Simulation summary

Cs2VI2Br4 in I4/mmm by r²SCAN+U+rVV10 => me* 2.10 m₀
BaMnO(BO3) in Pnma, no. 62 by r²SCAN+U => me* 5.70 m₀
CsLi2ICl2 in P2_1/m, no. 11 by r²SCAN+rVV10 => me* 0.42 m₀
KFe2Mo2O10H3 in C2/m by r²SCAN+U => me* 4.70 m₀
Na2SrCeO4 in P2/m, no. 10 by DFT-r2SCAN => me* 28.00 m₀
NaAgBe2Cl6 in C2/c, no. 15 by DFT-r2SCAN => me* 0.56 m₀
GaAl2Sb3 in Cc, no. 9 by r²SCAN+rVV10 => me* 0.27 m₀
K2IF7 in C2/c by DFT-r2SCAN => me* 6.30 m₀
MnNp2Cl8 in C2/m by r²SCAN+U+rVV10 => me* 36.00 m₀
ordered ZrI2.5Cl0.5 in Amm2, no. 38 by r²SCAN+rVV10 => me* 1.20 m₀
Cu2MgSnTe4 in I-42m, no. 121 by r²SCAN+rVV10 => me* 0.26 m₀
LiBaPuS3 in Cmcm, no. 63 by DFT-r2SCAN => me* 10.00 m₀
Cs2Li3GaSe4 in Ibam, no. 72 by r²SCAN+rVV10 => me* 0.48 m₀
NaLi2YSb2 in P-3m1, no. 164 by DFT-r2SCAN => me* 0.48 m₀
RbLiTcCl6 in P-31c, no. 163 by r²SCAN+rVV10 => me* 14.00 m₀
Ba2H3Cl in P-3m1, no. 164 by DFT-r2SCAN => me* 0.57 m₀
Sr4Ta2O9 in P63/m by DFT-r2SCAN => me* 1.30 m₀
TlTa(PO4)2 in C2/m by DFT-r2SCAN => me* 1.60 m₀
FrRb2Sb in Fm-3m, no. 225 by r²SCAN+rVV10 => me* 0.15 m₀
RbLiSeO4 in P6_3, no. 173 by DFT-r2SCAN => me* 0.65 m₀
C12H18N4O2 in C2/c, no. 15 by r²SCAN+rVV10 => me* 4.10 m₀
C14H10CdN2O5 in P2/c, no. 13 by r²SCAN+rVV10 => me* 7.50 m₀
Cs2AsBrCl6 in Fm-3m, no. 225 by r²SCAN+rVV10 => me* 0.21 m₀
Rb2HgPdCl6 in I4/mmm by r²SCAN+rVV10 => me* 0.60 m₀
Sr3As4S9 in Pna2_1, no. 33 by DFT-r2SCAN => me* 1.40 m₀
P4S3 (phosphorus sesquisulfide) in Pnma, no. 62 by r²SCAN+rVV10 => me* 1.30 m₀
RbYCuBr5 in C2/c, no. 15 by r²SCAN+rVV10 => me* 0.92 m₀
KBeInF4 in P2_1/m, no. 11 by r²SCAN+rVV10 => me* 0.37 m₀
ordered Rb0.5K0.5AsO3 in C2/c, no. 15 by DFT-r2SCAN => me* 0.58 m₀
K3TaPoSe3 in R3m, no. 160 by r²SCAN+rVV10 => me* 1.40 m₀
SrLaMo2O8 in I-4, no. 82 by r²SCAN+U => me* 5.40 m₀
Tm(OH)2Br in P2_1/m, no. 11 by r²SCAN+rVV10 => me* 1.10 m₀